| crystal | symmetry | system | functional | remark | result |
|---|---|---|---|---|---|
| ordered AlP0.25As0.75 | Pmn2_1 | neutral As monovacancy (V_As) (site 3 of 3), calculated in a cell of 32 atoms | LDA | doubtful | net spin magnetic moment per cell 0.000 μ_B; largest on-site spin moment 0.000 μ_B |
| zinc-blende InSb | F-43m | Ti on the In site (Ti_In), 1 in every 16 substituted | r²SCAN | - | net spin magnetic moment per cell 1 μ_B; largest on-site spin moment 0.957 μ_B |
| Ba3Cr2S6 | R-3c | Sb on the S site (Sb_S), 1 in every 24 substituted | HLE16 | not the ground state | net spin magnetic moment per cell 25 μ_B; largest on-site spin moment 3.813 μ_B |
| HfLi2O6Te | R3 | N on the O site (N_O) (4-fold site), 1 in every 24 substituted | EV93 | - | net spin magnetic moment per cell 0.995 μ_B; largest on-site spin moment 0.554 μ_B |
| rutile (O2Ti) | - | Br on the O site (Br_O), 12.5% Br-doped | BLYP | doubtful: the moment doesn't fit the electron count, so bands are partly filled on this k-mesh | net spin magnetic moment per cell 0.811 μ_B; largest on-site spin moment 0.312 μ_B |
| AlGaS4Zn | I-4 | Au on the Zn site (Au_Zn), 1 in every 5 substituted | PBEsol | doubtful: the moment doesn't fit the electron count, so bands are partly filled on this k-mesh | net spin magnetic moment per cell 0.844 μ_B; largest on-site spin moment 0.195 μ_B |
| GaO3Sc | C2/c | P on the O site (P_O) (next to 1 Ga and 2 Sc), 1 in every 24 substituted | PBEsol | - | net spin magnetic moment per cell 1 μ_B; largest on-site spin moment 0.352 μ_B |
| La3NbO7 | Cmcm | Ce substituting for La (4-fold site), 1 in 12 | HSE06 | doubtful | net spin magnetic moment per cell 1 μ_B |
| ordered CdSe0.5Te0.5 | Pmm2 | Bi on the Se site (Bi_Se) (site 2 of 3), 1 in every 6 substituted | r²SCAN | doubtful | net spin magnetic moment per cell 0.333 μ_B; largest on-site spin moment 0.101 μ_B |
| In3N8Sc2Y3 | C2/m | neutral Y monovacancy (V_Y) (site 1 of 2), calculated in a cell of 32 atoms | r2SCAN+D3(BJ)-ATM | doubtful: the moment doesn't fit the electron count, so bands are partly filled on this k-mesh | net spin magnetic moment per cell 2.874 μ_B; largest on-site spin moment 0.492 μ_B |
| TlMo2O2Cl7 | P-1 | neutral O vacancy (site 1 of 2), 24-atom cell | r²SCAN | - | net spin magnetic moment per cell 6 μ_B; largest on-site spin moment 2.342 μ_B |
| AgF11FeZr2 | C2/m | Lu on the Zr site (Lu_Zr), 1 in every 4 substituted | PBEsol | - | net spin magnetic moment per cell 9 μ_B; largest on-site spin moment 3.834 μ_B |
| rhombohedral GaLaO3 | - | neutral La monovacancy (V_La), calculated in a cell of 30 atoms | PBEsol | - | net spin magnetic moment per cell 2.998 μ_B; largest on-site spin moment 0.377 μ_B |
| Al2Fe3Si3 | P-1 | Li on the Al site (Li_Al) (15-fold site), 1 in every 8 substituted | AK13 | doubtful: the moment doesn't fit the electron count, so bands are partly filled on this k-mesh | net spin magnetic moment per cell 1.713 μ_B; largest on-site spin moment 1.070 μ_B |
| ordered PbSn2Se2.5Te0.5 | P3m1 | In on the Sn site (In_Sn) (site 2 of 4), 1 in every 12 substituted | LDA | doubtful: the moment doesn't fit the electron count, so bands are partly filled on this k-mesh | net spin magnetic moment per cell 0.556 μ_B; largest on-site spin moment 0.090 μ_B |
| B4H16LiY | P-42m | neutral H monovacancy (V_H) (site 2 of 3), calculated in a cell of 44 atoms | r²SCAN | - | net spin magnetic moment per cell 1 μ_B; largest on-site spin moment 0.122 μ_B |